Q: What does a dielectric-dependent hybrid+SOC give for a K₀.₅Ag₀.₅TaO₃/BiAl₀.₅Sc₀.₅O₃ heterostructure, (001) orientation, at the in-plane lattice constant of K₀.₅Ag₀.₅TaO₃?
A: The VBO (K₀.₅Ag₀.₅TaO₃ − BiAl₀.₅Sc₀.₅O₃) is -0.088 eV, the calculated bandgap of K₀.₅Ag₀.₅TaO₃ is 3.584 eV and the calculated bandgap of BiAl₀.₅Sc₀.₅O₃ is 3.543 eV.

Q: What does HSE06+SOC give for an In₀.₁₂₅Ga₀.₈₇₅Sb/Zn₀.₆₂₅Cd₀.₃₇₅S₀.₂₅Te₀.₇₅ heterostructure, (110) orientation, at the in-plane lattice constant of GaSb?
A: The VBO (In₀.₁₂₅Ga₀.₈₇₅Sb − Zn₀.₆₂₅Cd₀.₃₇₅S₀.₂₅Te₀.₇₅) is 0.922 eV, the calculated bandgap of In₀.₁₂₅Ga₀.₈₇₅Sb is 0.470 eV and the calculated bandgap of Zn₀.₆₂₅Cd₀.₃₇₅S₀.₂₅Te₀.₇₅ is 1.411 eV.

Q: What does HSE06+SOC give for an Al₀.₃₁₂₅Ga₀.₆₈₇₅N/In₀.₁₂₅Al₀.₈₇₅N heterostructure, (0001) orientation, at the in-plane lattice constant of AlN (remark: this method failed a lab check: barrier for holes)?
A: The VBO (Al₀.₃₁₂₅Ga₀.₆₈₇₅N − In₀.₁₂₅Al₀.₈₇₅N) is 0.274 eV.

Task: estimate the HSE06+SOC result for an Al₀.₀₆₂₅Ga₀.₉₃₇₅P₀.₁₈₇₅Sb₀.₈₁₂₅/magnesium selenide heterostructure, (110) orientation, at the in-plane lattice constant of AlP₀.₂₅Sb₀.₇₅.
Answer: VBO (Al₀.₀₆₂₅Ga₀.₉₃₇₅P₀.₁₈₇₅Sb₀.₈₁₂₅ − MgSe) 2.471 eV, calculated bandgap of Al₀.₀₆₂₅Ga₀.₉₃₇₅P₀.₁₈₇₅Sb₀.₈₁₂₅ 0.787 eV and calculated bandgap of MgSe 3.433 eV

Q: What does a dielectric-dependent hybrid+SOC give for CaSnO3/KNbO3 on PrScO3(001)?
A: The VBO (CaSnO₃ − KNbO₃) is -0.864 eV, the calculated bandgap of CaSnO₃ is 4.611 eV and the calculated bandgap of KNbO₃ is 2.821 eV.

Q: What does a dielectric-dependent hybrid+SOC give for SrHf0.75Sn0.25O3/PbHf0.25Sn0.75O3 on BaZr0.75Sn0.25O3(001)?
A: The VBO (SrHf₀.₇₅Sn₀.₂₅O₃ − PbHf₀.₂₅Sn₀.₇₅O₃) is -0.916 eV, the calculated bandgap of SrHf₀.₇₅Sn₀.₂₅O₃ is 6.193 eV and the calculated bandgap of PbHf₀.₂₅Sn₀.₇₅O₃ is 3.349 eV.

Q: What does a dielectric-dependent hybrid+SOC give for a potassium niobate/Ca₀.₅Pb₀.₅Hf₀.₅Ti₀.₅O₃ heterostructure, (001) orientation, at the in-plane lattice constant of SrTiO₃?
A: The VBO (KNbO₃ − Ca₀.₅Pb₀.₅Hf₀.₅Ti₀.₅O₃) is -1.278 eV, the calculated bandgap of KNbO₃ is 2.983 eV and the calculated bandgap of Ca₀.₅Pb₀.₅Hf₀.₅Ti₀.₅O₃ is 3.140 eV.

Q: What does a dielectric-dependent hybrid+SOC give for a strontium titanate/CaZr₀.₇₅Hf₀.₂₅O₃ heterostructure, (001) orientation, at the in-plane lattice constant of SrTiO₃?
A: The VBO (SrTiO₃ − CaZr₀.₇₅Hf₀.₂₅O₃) is 0.644 eV, the calculated bandgap of SrTiO₃ is 3.447 eV and the calculated bandgap of CaZr₀.₇₅Hf₀.₂₅O₃ is 6.301 eV.

Task: estimate the a dielectric-dependent hybrid+SOC result for a Ba₀.₅Sr₀.₅HfO₃/lanthanum yttrium oxide heterostructure, (001) orientation, at the in-plane lattice constant of LaYO₃.
Answer: VBO (Ba₀.₅Sr₀.₅HfO₃ − LaYO₃) -0.225 eV, calculated bandgap of Ba₀.₅Sr₀.₅HfO₃ 5.843 eV and calculated bandgap of LaYO₃ 6.857 eV

Q: What does a dielectric-dependent hybrid+SOC give for a BiSc₀.₅Y₀.₅O₃/La₀.₅Bi₀.₅Sc₀.₅Y₀.₅O₃ heterostructure, (001) orientation, at the in-plane lattice constant of BiSc₀.₅Y₀.₅O₃?
A: The VBO (BiSc₀.₅Y₀.₅O₃ − La₀.₅Bi₀.₅Sc₀.₅Y₀.₅O₃) is 0.140 eV, the calculated bandgap of BiSc₀.₅Y₀.₅O₃ is 3.568 eV and the calculated bandgap of La₀.₅Bi₀.₅Sc₀.₅Y₀.₅O₃ is 3.985 eV.

Task: estimate the a dielectric-dependent hybrid+SOC result for a potassium tantalate/AgTa₀.₂₅Sb₀.₇₅O₃ heterostructure, (001) orientation, at the in-plane lattice constant of KTaO₃.
Answer: VBO (KTaO₃ − AgTa₀.₂₅Sb₀.₇₅O₃) -0.752 eV, calculated bandgap of KTaO₃ 3.775 eV and calculated bandgap of AgTa₀.₂₅Sb₀.₇₅O₃ 1.882 eV

Task: estimate the a dielectric-dependent hybrid+SOC result for a CaZr₀.₂₅Ti₀.₇₅O₃/potassium metaantimonate heterostructure, (001) orientation, at the in-plane lattice constant of SrTiO₃.
Answer: VBO (CaZr₀.₂₅Ti₀.₇₅O₃ − KSbO₃) 0.441 eV, calculated bandgap of CaZr₀.₂₅Ti₀.₇₅O₃ 4.059 eV and calculated bandgap of KSbO₃ 1.436 eV

Q: What does HSE06+SOC give for an Al₀.₆₂₅Ga₀.₃₇₅N/aluminum nitride heterostructure, (101̄0) orientation, at the in-plane lattice constant of AlN (remark: this method failed a lab check: barrier for holes)?
A: The VBO (Al₀.₆₂₅Ga₀.₃₇₅N − AlN) is 0.378 eV.

Q: What does a dielectric-dependent hybrid+SOC give for β-Al0.75Ga1.25O3/β-Ga2O3 on β-Ga2O3(−201) (remark: this method failed a lab check: barrier for holes)?
A: The VBO (β-Al₀.₇₅Ga₁.₂₅O₃ − β-Ga₂O₃) is -0.087 eV.

Q: What does HSE06+SOC give for Ge/GaAs0.4375P0.5625 on Ge(110)?
A: The VBO (Ge − GaAs₀.₄₃₇₅P₀.₅₆₂₅) is 0.757 eV, the calculated bandgap of Ge is 0.716 eV and the calculated bandgap of GaAs₀.₄₃₇₅P₀.₅₆₂₅ is 1.670 eV.

Q: What does HSE06+SOC give for an Al₀.₅₆₂₅Ga₀.₄₃₇₅N/gallium nitride heterostructure, (0001) orientation, at the in-plane lattice constant of AlN (remark: this method failed a lab check: barrier for holes)?
A: The VBO (Al₀.₅₆₂₅Ga₀.₄₃₇₅N − GaN) is -0.524 eV.

Q: What does a dielectric-dependent hybrid+SOC give for a β-Ga₂O₃/β-Al₀.₇₅In₀.₂₅GaO₃ heterostructure, (001) orientation, at the in-plane lattice constant of β-Al₀.₅In₀.₂₅Ga₁.₂₅O₃ (remark: this method failed a lab check: barrier for holes)?
A: The VBO (β-Ga₂O₃ − β-Al₀.₇₅In₀.₂₅GaO₃) is 0.028 eV.

Task: estimate the a dielectric-dependent hybrid+SOC result for a β-Al₀.₇₅In₀.₅Ga₀.₇₅O₃/β-AlIn₀.₅Ga₀.₅O₃ heterostructure, (2̄01) orientation, at the in-plane lattice constant of β-Ga₂O₃ (remark: this method failed a lab check: barrier for holes).
Answer: VBO (β-Al₀.₇₅In₀.₅Ga₀.₇₅O₃ − β-AlIn₀.₅Ga₀.₅O₃) 0.067 eV

Task: estimate the a dielectric-dependent hybrid+SOC result for K0.5Na0.5NbO3/NaTaO3 on SrTiO3(001).
Answer: VBO (K₀.₅Na₀.₅NbO₃ − NaTaO₃) 0.355 eV, calculated bandgap of K₀.₅Na₀.₅NbO₃ 3.110 eV and calculated bandgap of NaTaO₃ 4.452 eV

Task: estimate the a dielectric-dependent hybrid+SOC result for a strontium zirconate/barium titanate heterostructure, (001) orientation, at the in-plane lattice constant of BaTiO₃.
Answer: VBO (SrZrO₃ − BaTiO₃) -0.838 eV, calculated bandgap of SrZrO₃ 5.901 eV and calculated bandgap of BaTiO₃ 3.187 eV

Task: estimate the a dielectric-dependent hybrid+SOC result for a β-Al₁.₂₅In₀.₂₅Ga₀.₅O₃/β-Al₀.₅Ga₁.₅O₃ heterostructure, (2̄01) orientation, at the in-plane lattice constant of β-Al₀.₅Ga₁.₅O₃ (remark: this method failed a lab check: barrier for holes).
Answer: VBO (β-Al₁.₂₅In₀.₂₅Ga₀.₅O₃ − β-Al₀.₅Ga₁.₅O₃) -0.050 eV

Task: estimate the a dielectric-dependent hybrid+SOC result for a CaHf₀.₅Sn₀.₅O₃/La₀.₅Y₀.₅Al₀.₂₅Sc₀.₇₅O₃ heterostructure, (001) orientation, at the in-plane lattice constant of CaHf₀.₅Sn₀.₅O₃.
Answer: VBO (CaHf₀.₅Sn₀.₅O₃ − La₀.₅Y₀.₅Al₀.₂₅Sc₀.₇₅O₃) -0.710 eV, calculated bandgap of CaHf₀.₅Sn₀.₅O₃ 6.857 eV and calculated bandgap of La₀.₅Y₀.₅Al₀.₂₅Sc₀.₇₅O₃ 6.396 eV

Task: estimate the a dielectric-dependent hybrid+SOC result for SrTiO3/Ba0.5Sr0.5TiO3 on KTaO3(001).
Answer: VBO (SrTiO₃ − Ba₀.₅Sr₀.₅TiO₃) 0.011 eV, calculated bandgap of SrTiO₃ 3.371 eV and calculated bandgap of Ba₀.₅Sr₀.₅TiO₃ 3.223 eV

Q: What does a dielectric-dependent hybrid+SOC give for a Sr₀.₅Pb₀.₅SnO₃/potassium niobate heterostructure, (001) orientation, at the in-plane lattice constant of KNbO₃?
A: The VBO (Sr₀.₅Pb₀.₅SnO₃ − KNbO₃) is 0.521 eV, the calculated bandgap of Sr₀.₅Pb₀.₅SnO₃ is 3.367 eV and the calculated bandgap of KNbO₃ is 2.889 eV.

Q: What does a dielectric-dependent hybrid+SOC give for a potassium niobate/lanthanum scandate heterostructure, (001) orientation, at the in-plane lattice constant of SrZr₀.₅Sn₀.₅O₃?
A: The VBO (KNbO₃ − LaScO₃) is 0.347 eV, the calculated bandgap of KNbO₃ is 2.738 eV and the calculated bandgap of LaScO₃ is 6.143 eV.

Task: estimate the a dielectric-dependent hybrid+SOC result for a sodium tantalate/NaNb₀.₇₅Sb₀.₂₅O₃ heterostructure, (001) orientation, at the in-plane lattice constant of SrTiO₃.
Answer: VBO (NaTaO₃ − NaNb₀.₇₅Sb₀.₂₅O₃) -0.068 eV, calculated bandgap of NaTaO₃ 4.452 eV and calculated bandgap of NaNb₀.₇₅Sb₀.₂₅O₃ 3.746 eV

Q: What does HSE06+SOC give for a gallium arsenide/ZnS₀.₆₂₅Se₀.₂₅Te₀.₁₂₅ heterostructure, (110) orientation, at the in-plane lattice constant of GaAs?
A: The VBO (GaAs − ZnS₀.₆₂₅Se₀.₂₅Te₀.₁₂₅) is 0.849 eV, the calculated bandgap of GaAs is 1.304 eV and the calculated bandgap of ZnS₀.₆₂₅Se₀.₂₅Te₀.₁₂₅ is 2.192 eV.

Task: estimate the a dielectric-dependent hybrid+SOC result for a CaHf₀.₂₅Ti₀.₇₅O₃/strontium titanate heterostructure, (001) orientation, at the in-plane lattice constant of CaHf₀.₂₅Ti₀.₇₅O₃.
Answer: VBO (CaHf₀.₂₅Ti₀.₇₅O₃ − SrTiO₃) -0.270 eV, calculated bandgap of CaHf₀.₂₅Ti₀.₇₅O₃ 4.083 eV and calculated bandgap of SrTiO₃ 3.536 eV

Q: What does a dielectric-dependent hybrid+SOC give for LaScO3/K0.5Na0.5SbO3 on KTa0.5Nb0.5O3(001)?
A: The VBO (LaScO₃ − K₀.₅Na₀.₅SbO₃) is 0.463 eV, the calculated bandgap of LaScO₃ is 6.199 eV and the calculated bandgap of K₀.₅Na₀.₅SbO₃ is 1.927 eV.

Q: What does a dielectric-dependent hybrid+SOC give for a potassium tantalate/BiGa₀.₂₅Sc₀.₇₅O₃ heterostructure, (001) orientation, at the in-plane lattice constant of SrTiO₃?
A: The VBO (KTaO₃ − BiGa₀.₂₅Sc₀.₇₅O₃) is -1.142 eV, the calculated bandgap of KTaO₃ is 3.854 eV and the calculated bandgap of BiGa₀.₂₅Sc₀.₇₅O₃ is 3.510 eV.

Task: estimate the a dielectric-dependent hybrid+SOC result for a β-Al₁.₅In₀.₅O₃/β-Al₀.₇₅Ga₁.₂₅O₃ heterostructure, (2̄01) orientation, at the in-plane lattice constant of β-Al₀.₇₅Ga₁.₂₅O₃ (remark: this method failed a lab check: barrier for holes).
Answer: VBO (β-Al₁.₅In₀.₅O₃ − β-Al₀.₇₅Ga₁.₂₅O₃) 0.160 eV

Q: What does HSE06+SOC give for an Al₀.₃₇₅Ga₀.₆₂₅N/gallium nitride heterostructure, (101̄0) orientation, at the in-plane lattice constant of GaN (remark: this method failed a lab check: barrier for holes)?
A: The VBO (Al₀.₃₇₅Ga₀.₆₂₅N − GaN) is -0.232 eV.